[r²SCAN ΔSCF on r²SCAN+rVV10 geometries] H-capped Si(111) with H bonded 1:1 to the top-layer Si atoms, surface Si atom (bonded to H and 2 Si, and to S of the adsorbate; 0.3 Å above the adsorbate-free surface's top heavy atom) beside adsorbed atomic S, surface coverage 0.87 nm⁻² (remark: its lab check passed, but had no case like this; at best metastable, as a reacted form is lower; a bond of the surface opens): Si 2p3/2 core ionization energy (relative to the vacuum level of the surface with no adsorbate, calibrated using one experimental peak) = 104.46 eV, Si 2p3/2 relative binding energy (substrate line set to zero) = 0.47 eV, initial-state Si 2p3/2 chemical shift referenced to the substrate signal = 0.10 eV, final-state contribution to the Si 2p3/2 core-level shift relative to the substrate peak = 0.37 eV